Computed values

tetragonal Ag4Al8Ca (I4/mmm), (112)-oriented surface | r2SCAN | E_surf: 0.95 J m-2
hexagonal InPd2Y (P63/mmc), (10-12)-oriented surface | r2SCAN | E_surf: 1.21 J m-2
YSc2S4 (Cmcm), (130) surface | r2SCAN | E_surf: 0.70 J m-2
tetragonal S4SnZn2 (I-42m), (101)-oriented surface | r2SCAN | E_surf: 0.38 J m-2
monoclinic B2MgO6Sr2 (C2/m), (001)-oriented surface | r2SCAN+rVV10 | E_surf: 0.76 J m-2
LaCuOTe (P4/nmm), (101) surface | r2SCAN+rVV10 | E_surf: 0.84 J m-2
hexagonal La6Si2Zn (P-62m), (11-21)-oriented surface | r2SCAN | E_surf: 0.84 J m-2
monoclinic Ag2Ba2Te3 (C2/m), (001)-oriented surface | r2SCAN+rVV10 | E_surf: 0.50 J m-2
orthorhombic Ge2Pd (Pnnm), (011)-oriented surface | r2SCAN+rVV10 | E_surf: 1.09 J m-2
triclinic Fe13Si2 (P-1), (-111)-oriented surface | r2SCAN | E_surf: 2.46 J m-2
monoclinic Cu2Nd4O7 (C2/m), (310)-oriented surface | r2SCAN+U+rVV10 | E_surf: 1.13 J m-2
tetragonal Ca2Na5 (I4/mmm), (110)-oriented surface | r2SCAN | E_surf: 0.31 J m-2
orthorhombic Hf2N4Zr (Pnma), (302)-oriented surface | r2SCAN+rVV10 | E_surf: 2.19 J m-2
tetragonal Cu2La4O (I4/mmm), (101)-oriented surface | r2SCAN+rVV10 | E_surf: 1.02 J m-2
orthorhombic GeO8Ti3 (Cmmm), (010)-oriented surface | r2SCAN | E_surf: 0.69 J m-2
tetragonal Ir5Pt4 (I4/mmm), (211)-oriented surface | r2SCAN | E_surf: 2.38 J m-2